[DFT (PBEsol)] In2CS (R3m, rhombohedral) (remark: without LO-TO splitting): top optical phonon = 531 cm-1
[DFT (PBEsol)] GaSrGeH (P3m1, trigonal), La at the Sr position (La_Sr), 1 out of 9: lattice constant a = 4.231 Å, lattice constant c = 4.790 Å, mean distance from the doped site to its 3 nearest neighbours = 2.396 Å, change in volume per atom = -1.065 %
[PBE+D3(BJ)] TaZrHfSe6 (Cm, monoclinic): mean spacing of the layers = 6.066 Å
[DFT (PBE)] Ag3Sb (Pmmn, orthorhombic), (100) facet, 7.4 Å slab: surface energy = 0.5 J/m2
[DFT (PBEsol)] CoRu (P-3m1, trigonal), (10-10) facet, 9.2 Å slab: density of states within about 0.2 eV of the Fermi level = 1.212 states/eV per atom, spin polarisation near the Fermi level = -12.40 %, largest spin moment on one atom = 1.796 μB
[DFT (PBEsol)] Zn, (10-10) slab, around 12 Å in thickness: work function = 4.4 eV
[r2SCAN+rVV10] SnSiO4 (Cmmm, orthorhombic): theoretical band gap = 3.1 eV
[DFT (PBE)] KSrCO3F (P-6m2), (11-20) surface, 7.8 Å film: ionization energy = 5.3 eV
[DFT (PBE)] GeSi11 (P-4m2, tetragonal), B at the Si position (B_Si) (site 4 of 6), 4.55% B-doped: lattice constant a = 3.833 Å, lattice constant c = 16.24 Å, mean distance from the doped site to its 4 nearest neighbours = 2.082 Å, change in volume per atom = -3.768 %
[PET-MAD-S 1.6 (machine-learned potential)] Al2GaIn3P2As4 (Pm, monoclinic): energy of formation = -0.5 eV/atom
[PBE+D3(BJ)] 3R-NbSe2 (R3m, rhombohedral), two-dimensional (2D) nanosheet, 2-layer slab (remark: doubtful: the k-mesh, or the interpolation on it, may be too coarse): density of states within about 0.2 eV of the Fermi level = 0.869 states/eV per atom
[DFT (r2SCAN)] Au4Th3 (R-3, rhombohedral), neutral Au vacancy (V_Au) (site 3 of 3), supercell size: 28 atoms: mean outward shift of the defect site's first shell of neighbours = -0.035 Å, largest shift of a host atom = 0.391 Å